Calculated properties

crystal, symmetry, system, method, result, observed
GaAl2Sb3, #186, -, HSE, unit-cell parameter a 4.343 Å; c-axis length 21.46 Å; density 4.633 g/cm^3; average nearest-neighbor distance 2.664 Å, -
Pb4Zn2S3Te3, #156, at 3 GPa, r²SCAN, unit-cell parameter a 4.205 Å; c-axis length 24.95 Å; density 6.251 g/cm^3; average nearest-neighbor distance 2.628 Å; mean bond length between the Pb site and its 4 nearest neighbours 2.915 Å, -
In3Ga3NP4As, P1, +1.5% biaxial strain in the (010) plane, HSE, unit-cell parameter a 6.850 Å; unit-cell parameter b 6.779 Å; c-axis length 7.642 Å; density 4.862 g/cm^3; average nearest-neighbor distance 2.266 Å; shortest Ga–neighbor distance in the first coordination shell 1.976 Å, -
RhSn2, #140, +2% biaxial strain in the (110) plane, r²SCAN, unit-cell parameter a 6.453 Å; c-axis length 5.842 Å; density 9.297 g/cm^3; average nearest-neighbor distance 2.814 Å; shortest Sn–neighbor distance in the first coordination shell 2.797 Å; longest Sn bond length in the first coordination shell 3.602 Å, "unstrained RhSn2 (C16, I4/mcm): a = 6.41, c = 5.656 Å (phase stable above 500 C); unstrained RhSn2 (CoGe2 type): density = 9.39 g/cm³ (low-temperature form)"
V8Mo, #139, -, r²SCAN, unit-cell parameter a 9.019 Å; c-axis length 2.997 Å; density 6.860 g/cm^3; average nearest-neighbor distance 2.567 Å, -
Sc3SbIn2F14, Imm2, at 15 GPa, r²SCAN, unit-cell parameter a 6.415 Å; unit-cell parameter b 7.960 Å; c-axis length 10.29 Å; density 4.754 g/cm^3; average nearest-neighbor distance 2.082 Å; shortest F–neighbor distance in the first coordination shell 1.942 Å, -
Cs2InBiBr6, Fm-3m, -, HSE, unit-cell parameter a 11.90 Å; density 4.208 g/cm^3; average nearest-neighbor distance 3.153 Å; shortest Bi–neighbor distance in the first coordination shell 2.859 Å; longest Bi bond length in the first coordination shell 2.859 Å, -
Co4PtNi4, #139, -, r²SCAN, unit-cell parameter a 7.519 Å; c-axis length 3.568 Å; density 10.96 g/cm^3; average nearest-neighbor distance 2.422 Å; shortest Ni–neighbor distance in the first coordination shell 2.434 Å; longest Ni bond length in the first coordination shell 2.589 Å, -